GdCu4Ga (Cmmm) / r2SCAN, with independent particles / thin-film extinction coefficient (k) at λ = 248 nm 2.21 / thin-film refractive index (n) at λ = 248 nm 1.75
orthorhombic Er7Ni2Te2 (Imm2, orthorhombic) / r2SCAN+rVV10, with independent particles / thin-film extinction coefficient (k) at λ = 248 nm 1.89 / thin-film refractive index (n) at λ = 248 nm 2.11
tetragonal MgNi2Ge2 (I4/mmm, tetragonal) / r2SCAN, with independent particles / thin-film extinction coefficient (k) at λ = 248 nm 2.11 / thin-film refractive index (n) at λ = 248 nm 1.71
orthorhombic Fe4O5 (Cmcm, orthorhombic) / r2SCAN+U with the gap of HSE06, with independent particles / thin-film extinction coefficient (k) at λ = 248 nm 1.02 / thin-film refractive index (n) at λ = 248 nm 2.20
monoclinic Ba2SrY2Cu2PtO10 (C2/m, monoclinic) / r2SCAN+U with the gap of HSE06, with independent particles / thin-film extinction coefficient (k) at λ = 248 nm 0.20 / thin-film refractive index (n) at λ = 248 nm 2.39
rhombohedral Ba3Ir2O9 (R-3c, rhombohedral) / r2SCAN with the gap of HSE06, with independent particles / thin-film extinction coefficient (k) at λ = 248 nm 0.52 / thin-film refractive index (n) at λ = 248 nm 1.87
cubic TiV3 (Fm-3m, cubic) / r2SCAN, with independent particles / thin-film extinction coefficient (k) at λ = 248 nm 3.25 / thin-film refractive index (n) at λ = 248 nm 1.22
hexagonal Sc6FeTe2 (P-62m, hexagonal) / r2SCAN, with independent particles / thin-film extinction coefficient (k) at λ = 248 nm 1.95 / thin-film refractive index (n) at λ = 248 nm 2.08
hexagonal YAuSi (P63/mmc, hexagonal) / r2SCAN, with independent particles / thin-film extinction coefficient (k) at λ = 248 nm 2.16 / thin-film refractive index (n) at λ = 248 nm 2.29
FeSb2O4 (P42/mbc) / r2SCAN+U with the gap of HSE06, with independent particles / thin-film extinction coefficient (k) at λ = 248 nm 0.98 / thin-film refractive index (n) at λ = 248 nm 2.56
LiTi3O6 (Cm) / r2SCAN, with independent particles / thin-film extinction coefficient (k) at λ = 248 nm 1.34 / thin-film refractive index (n) at λ = 248 nm 2.39
tetragonal La2ZnSnBi3 (P-4m2, tetragonal) / r2SCAN, with independent particles / thin-film extinction coefficient (k) at λ = 248 nm 2.65 / thin-film refractive index (n) at λ = 248 nm 1.40
B2 TiAl (Pm-3m) / r2SCAN, with independent particles / thin-film extinction coefficient (k) at λ = 248 nm 1.24 / thin-film refractive index (n) at λ = 248 nm 1.87
orthorhombic Mg4CoCu3 (Pmm2, orthorhombic) / r2SCAN, with independent particles / thin-film extinction coefficient (k) at λ = 248 nm 2.15 / thin-film refractive index (n) at λ = 248 nm 0.75
rhombohedral Y6RuO12 (R-3, rhombohedral) / r2SCAN with the gap of HSE06, with independent particles / thin-film extinction coefficient (k) at λ = 248 nm 0.13 / thin-film refractive index (n) at λ = 248 nm 2.00
rhombohedral LuBiSe2 (R-3m, rhombohedral) / r2SCAN+rVV10, with independent particles / thin-film extinction coefficient (k) at λ = 248 nm 1.50 / thin-film refractive index (n) at λ = 248 nm 1.50